Simulation summary

Within DFT (r2SCAN), K<sub>2</sub>YPd<sub>5</sub>As<sub>2</sub> (I4/mmm) is found to have a modulus of rigidity of 18 GPa and a Young's modulus of 44 GPa.

Within DFT (r2SCAN), Co<sub>3</sub>IrSi<sub>2</sub>P<sub>2</sub> (P2<sub>1</sub>) is found to have a modulus of rigidity of 124 GPa and a Young's modulus of 312 GPa.

Within r²SCAN+rVV10, InAlSe<sub>2</sub> (I4/mcm) is found to have a modulus of rigidity of 27 GPa and a Young's modulus of 65 GPa.

Within DFT (r2SCAN), Y2Be2SiO7 (P-421m) is found to have a modulus of rigidity of 97 GPa and a Young's modulus of 245 GPa.

Within r²SCAN+rVV10, KNa<sub>3</sub>Ba<sub>2</sub>O<sub>4</sub> (P2<sub>1</sub>/m) is found to have a modulus of rigidity of 29 GPa and a Young's modulus of 73 GPa.

Within r²SCAN+D4, Sb<sub>3</sub>AsTe<sub>2</sub> (P-3m1) is found to have a modulus of rigidity of 22 GPa and a Young's modulus of 55 GPa.

Sc<sub>4</sub>Pb<sub>3</sub> (I-43d) was studied in DFT (r2SCAN), where its modulus of rigidity equals 40 GPa and its Young's modulus equals 100 GPa.

LiAs<sub>5</sub>O<sub>12</sub> (Pm) was studied in r²SCAN+rVV10, where its modulus of rigidity equals 51 GPa and its Young's modulus equals 128 GPa.

LuTa4Re3Os2 (P4/mmm) was studied in DFT (r2SCAN), where its modulus of rigidity equals 139 GPa and its Young's modulus equals 354 GPa.

MgAl<sub>3</sub>SnN<sub>5</sub> (I-4) was studied in DFT (r2SCAN), where its modulus of rigidity equals 98 GPa and its Young's modulus equals 248 GPa.

LuAlO<sub>3</sub> (R3c) was studied in DFT (r2SCAN), where its modulus of rigidity equals 111 GPa and its Young's modulus equals 272 GPa.

CsBaSr<sub>2</sub>Ge<sub>4</sub> (Pmmn) was studied in DFT (r2SCAN), where its modulus of rigidity equals 18 GPa and its Young's modulus equals 44 GPa.

Ac<sub>3</sub>Cu<sub>4</sub>Si<sub>4</sub> (Immm) was studied in DFT (r2SCAN), where its modulus of rigidity equals 53 GPa and its Young's modulus equals 133 GPa.

Within DFT (PBEsol), MnP-type NiSi is found to have a modulus of rigidity of 89 GPa and a Young's modulus of 229 GPa. Experimentally, NiSi (Pnma) has a Young's modulus of 132 GPa (average in polycrystalline thin film).

Gd<sub>4</sub>LuSc<sub>3</sub>O<sub>12</sub> (P-1) was studied in DFT (r2SCAN), where its modulus of rigidity equals 65 GPa and its Young's modulus equals 172 GPa.

Y3IrIn5 (P-62m) was studied in DFT (r2SCAN), where its modulus of rigidity equals 47 GPa and its Young's modulus equals 118 GPa.